Computed values

## LaTeSe2O in P4/nmm, no. 129, (100) surface plane, 8.2 Å film
DFT (PBEsol) results
E_surf: 0.7 J/m^2

## InRhO3 perovskite, (100) surface plane, 8.1 Å film
hybrid DFT (HSE06) results
E_surf: 1.7 J/m^2

## Cs3Au2Br in P4/mmm, no. 123, (110) surface plane, 8.9 Å film
DFT (PBEsol) results
E_surf: 0.2 J/m^2

## Pt3CuAl6 in P3m1, no. 156, (11-20) surface plane, 4.2 Å film
optB88-vdW results
remark: doubtful: it includes the strain energy of another functional's geometry
E_surf: 1.4 J/m^2

## PdAg5 in Cmmm, no. 65, (100) surface plane, 6.1 Å film
PET-OMat-S (machine-learned potential) results
E_surf: 0.9 J/m^2

## Ba2TaN3 in C2/c, no. 15, (001) surface plane, 19.7 Å film
r2SCAN+SOC results
remark: doubtful: it includes the strain energy of another functional's geometry
E_surf: 0.7 J/m^2

## ordered Sc0.5Al0.5N in P3m1, no. 156, (11-20) surface plane, 6.6 Å film
DFT (r2SCAN) results
E_surf: 1.6 J/m^2

## CoPd3 in R-3m, no. 166, (11-20) surface plane, 5.4 Å film
MEAM (force field) results
E_surf: 1.9 J/m^2